r²SCAN run on monoclinic intermetallic Fe2Ni6Cu in C2/m finished: mean Bader charge (Fe) = 0.49 e, mean Bader charge (Ni) = -0.15 e, mean Bader charge (Cu) = -0.09 e
r²SCAN run on Tb3SbO7 in Cmcm finished: mean Bader charge (Tb) = 2.22 e, mean Bader charge (Sb) = 3.08 e, mean Bader charge (O) = -1.39 e
r²SCAN run on rhombohedral intermetallic Hf2Ir3Sn2 in R3m finished: mean Bader charge (Hf) = 1.80 e, mean Bader charge (Ir) = -1.53 e, mean Bader charge (Sn) = 0.50 e
r²SCAN run on rhombohedral intermetallic Sc4CoNi2Pt in R-3m finished: mean Bader charge (Sc) = 1.53 e, mean Bader charge (Co) = -1.39 e, mean Bader charge (Ni) = -1.28 e, mean Bader charge (Pt) = -2.17 e
r2SCAN+rVV10 run on rhombohedral intermetallic Ca2CoIr in R3m finished: mean Bader charge (Ca) = 1.08 e, mean Bader charge (Co) = -0.36 e, mean Bader charge (Ir) = -1.81 e
r2SCAN+rVV10 run on monoclinic C13H21NO2S2 in P2_1 finished: mean Bader charge (C) = 0.03 e, mean Bader charge (H) = 0.08 e, mean Bader charge (O) = -1.28 e, mean Bader charge (N) = -1.41 e, mean Bader charge (S) = 0.99 e
r²SCAN run on monoclinic actinium manganese nitride Ac2MnN4 in P2_1/m finished: mean Bader charge (Mn) = 1.52 e, mean Bader charge (Ac) = 2.09 e, mean Bader charge (N) = -1.42 e
r2SCAN+rVV10 run on monoclinic C7H6S4 in P2_1/c finished: mean Bader charge (C) = -0.20 e, mean Bader charge (H) = 0.04 e, mean Bader charge (S) = 0.30 e